wurtzite CdS [P6₃mc, hexagonal], arsenic atom occupying a cadmium lattice site (As_Cd); DD-RSH-CAM; d_min(As–S), q = +3: 2.19 Å; displacement of As from the lattice site in charge state +3: 0.01 Å; d_min(As–S), q = +1: 2.43 Å; displacement of As from the lattice site in charge state +1: 0.02 Å; d_min(As–S), q = 0: 2.46 Å; displacement of As from the lattice site in charge state 0: 0.66 Å
the reaction Ru(EtCp)* + H* → Ru* + EtCpH* on Ru(10-11), EtCpH: 1-ethylcyclopentadiene; harmonic transition-state theory on optB88-vdW//rev-vdW-DF2 (remark: the same calculation in rev-vdW-DF2 missed its lab check on barriers; the saddle is only one stage's, and another may be higher; DFT didn't follow the whole path); lg(k_f/s⁻¹) at 200 °C, site-normalised, unit coverages: -12.9; lg(k_f/s⁻¹) at 300 °C, site-normalised, unit coverages: -8.6; lg(k_f/s⁻¹) at 400 °C, site-normalised, unit coverages: -5.6; base-10 logarithm of the per-site reverse rate constant in s⁻¹ at 300 °C and unit coverages: -1.7
C in place of Si at the MoSi₂(110) (tetragonal) / TiN(111) (Ti-terminated) coincidence interface, one solute per 0.71 nm² of interface, lattice-matched at 4:9 surface cells with a 0.1° twist, mismatch strain of 0.9% and 0.6% taken up by TiN; DFT (r2SCAN) (remark: this method missed its lab check; an idealized interface, with no sites tried inside the TiN; the conductor would break within itself first); Rice-Wang strengthening energy per solute atom (positive = strengthening, negative = embrittling), solute remaining on the TiN surface: -0.66 eV; change in work of separation per unit area, solute on the TiN fracture surface: -0.15 J m⁻²
α-Al₂O₃(0001) (hydroxylated, bridging OH: 15.3 nm⁻²), band of the wag of SiH2 bonded to Cl and O (mixed with the scissor of SiH2 bonded to Cl and O; bend of OH bonded to two Al; one mode per cell) at the reacting site after the step O-H* + SiH2Cl2 → O-SiH2Cl* + HCl, cell area 1.4 nm²; r2SCAN+rVV10 (remark: the product may have lower forms); relative contribution of the named vibration to the band: 45 %
monoclinic HfO₂, rhenium atom occupying a hafnium lattice site (Re_Hf), spin magnetic moments of 3 and 2 μB in charge states -2 and -3, respectively, metastable in charge state -3; HISS (remark: one charge is never the lowest (negative U); the spin is unsure; such values missed their lab check); lattice relaxation energy in charge state -2, starting from the relaxed structure of charge state -3: 0.99 eV; Huang–Rhys factor in charge state -2, starting from the geometry of charge state -3: 31; effective phonon energy at charge -2, -2/-3 configuration coordinate: 26 meV; lattice relaxation energy in charge state -3, starting from the relaxed structure of charge state -2: 0.86 eV; Huang–Rhys factor in charge state -3, starting from the geometry of charge state -2: 28; effective phonon energy at charge -3, -2/-3 configuration coordinate: 24 meV
tetragonal SrAu₂Si₂ [I4/mmm, tetragonal], structure optimized with r2SCAN; LAK + Boltzmann transport with a constant mean free path (remark: not checked against measurements); three-axis-averaged transverse orbital Δρ/ρ(0) at Bℓ = 100 T nm (ℓ the mean free path): 0.80 %; three-axis-averaged transverse orbital Δρ/ρ(0) at Bℓ = 1000 T nm (ℓ the mean free path): 25 %; longitudinal orbital MR (three-axis average, field × mean free path = 100 T nm): 0.27 %; longitudinal orbital MR (three-axis average, field × mean free path = 1000 T nm): 9.8 %
interstitial B at the (103)[010] symmetric tilt grain boundary in C11b WSi2, one solute atom per 1.00 nm²; RPBE (remark: not checked against measurements); free-surface minus interface segregation energy per solute atom (Rice-Wang, negative = embrittling), with the most stable site on either fracture surface: -1.48 eV
gas-phase reaction SiCl(CH3)3 + Si(OH)(NH2)3 → Si(CH3)3(OSi(NH2)3) + HCl, second reactant: a molecular model of a silanol on nitride; surface modeled: silicon nitride; PBE0-D3(BJ)//ωB97X-D3(BJ) (remark: not checked against measurements); activation enthalpy ΔH‡ at 298 K for the singlet pathway from isolated reactants: 89.2 kJ/mol
4H-SiC, tantalum in an interstitial position (Taᵢ), 4H polytype, charge +1, atom: C with 3 Si at 1.81 to 1.90 Å and 1 Ta at 2.12 Å, 2.1 Å from the defect; HSE06 ΔSCF on r2SCAN geometries (remark: such values missed their lab check); carbon 1s core-electron binding energy minus its value at the same site in the defect-free lattice: -0.03 eV; C 1s core-level binding energy shift relative to the average over C sites in the perfect crystal: -0.05 eV
hydroxylated β-Ga2O3(010), with 5.8 terminal OH and 5.8 bridging OH per nm², O atom (in GaHO; bonded to H and Ga) of the adsorbed product of the step (O)2GaEt* + H2O → (O)2Ga(OH)* + C2H6 (earlier: GaEt3 binds at O-H and loses Et as C2H6, then the grafted group loses Et as C2H6 to another O-H), coverage 0.73 per nm²; HSE06 ΔSCF on r2SCAN+rVV10 geometries (remark: its lab check passed, but had no case like this; the product may have lower forms); O 1s core-level binding energy (CLBE, from the surface's pre-adsorption vacuum level, aligned to one measured peak): 536.14 eV; XPS chemical shift of O 1s from the substrate component: 0.38 eV
H-transfer step from adsorbed Mo(OH) to the Mo(321) surface, Mo(OH)* → MoO* + H*; rev-vdW-DF2; O–H distance in the transition state, breaking bond: 1.33 Å; transition-state imaginary-mode wavenumber with immobile slab atoms, sign dropped: 1498 cm-1; Q_ads^TS (Bader, net): -0.55 e; zero-point energy correction to the forward activation energy: -0.19 eV
hexagonal HfCuGa [P6₃/mmc, hexagonal], structure optimized with r2SCAN; DFT (PBEsol) (remark: the lattice has imaginary phonons at 295 K in one or more functionals); ρ₀λ product along a (constant mean free path approximation): 11.4 ×10⁻¹⁶ Ω m²; c-axis ρ₀λ figure of merit in the constant-mean-free-path approximation: 8.46 ×10⁻¹⁶ Ω m²; resistivity scaling figure of merit ρλ (constant-λ approximation, from orientation-averaged σ): 10.2 ×10⁻¹⁶ Ω m²